Q: What does PBEsol+DMFT at 600 K with a fixed double counting, paramagnetic give for Cr3AlC2 in P63/mmc?
A: The paramagnet's gap by DMFT is 0.0 eV, the mass enhancement by DMFT is 1.80, the electronic heat capacity coefficient γ by DMFT, per formula unit is 33.2 mJ/(mol K²), the instantaneous local moment by DMFT is 2.088 μB and the lasting local moment by DMFT is 0.78 μB.

Task: estimate the r2SCAN+DMFT at 600 K with a fixed double counting, paramagnetic result for YCo2Ga3 in Cmcm, No. 63.
Answer: paramagnet's gap by DMFT 0.0 eV, mass enhancement by DMFT 1.29, electronic heat capacity coefficient γ by DMFT, per formula unit 10.5 mJ/(mol K²), largest instantaneous local moment along one axis by DMFT 1.40 μB and paramagnet's largest lasting local moment along one axis by DMFT 0.16 μB

Task: estimate the r2SCAN+DMFT at 600 K with a fixed double counting, paramagnetic result for half-Heusler MgNiSb.
Answer: paramagnet's gap by DMFT 0.0 eV, mass enhancement by DMFT 1.22, electronic heat capacity coefficient γ by DMFT, per formula unit 4.2 mJ/(mol K²), instantaneous local moment by DMFT 0.894 μB and lasting local moment by DMFT 0.06 μB

Q: What does r2SCAN+DMFT at 600 K with a fixed double counting, paramagnetic give for CrNi3Sb4 in P-3m1, No. 164?
A: The paramagnet's gap by DMFT is 0.0 eV, the largest instantaneous local moment along one axis by DMFT is 3.71 μB and the paramagnet's largest lasting local moment along one axis by DMFT is 3.49 μB.

Task: estimate the PBEsol+DMFT at 300 K with a fixed double counting, paramagnetic result for Mn2Fe5Al in P4/mmm, No. 123 (double counting: fixed, bands: pbesol, kelvin: 300).
Answer: paramagnet's gap by DMFT 0.0 eV, paramagnet's largest lasting local moment along one axis by DMFT 2.82 μB and largest instantaneous local moment along one axis by DMFT 3.16 μB

Q: What does r2SCAN+DMFT at 600 K with a fixed double counting, paramagnetic give for SmTiGe in I4/mmm, No. 139 (remark: 4f levels left out; 4f moments left out)?
A: The paramagnet's gap by DMFT is 0.0 eV, the mass enhancement by DMFT is 1.25, the instantaneous local moment by DMFT is 1.633 μB and the lasting local moment by DMFT is 0.47 μB.

Q: What does r2SCAN+DMFT at 600 K, paramagnetic give for hercynite (ferrous aluminate) (double counting: following, kelvin: 600)?
A: The paramagnet's gap by DMFT is 5.2 eV, the paramagnet's largest lasting local moment along one axis by DMFT is 3.84 μB and the largest instantaneous local moment along one axis by DMFT is 3.86 μB.

Task: estimate the PBEsol+DMFT at 600 K with a fixed double counting, paramagnetic result for Ti5Pb3 in Cmcm, No. 63.
Answer: paramagnet's gap by DMFT 0.0 eV, mass enhancement by DMFT 1.39, electronic heat capacity coefficient γ by DMFT, per formula unit 32.4 mJ/(mol K²), largest instantaneous local moment along one axis by DMFT 1.72 μB and paramagnet's largest lasting local moment along one axis by DMFT 0.37 μB